HSE06 gives oxygen-vacancy–fluorine complex near the interface of an amorphous HfO2 film on amorphous Al2O3 (within non-crystalline Al2O3, 0.9 Å from interface no. 1) (remark: one site in one model; shallow levels aren't counted) a stable charge state q for any EF in the a-HfO2 gap of 1 e.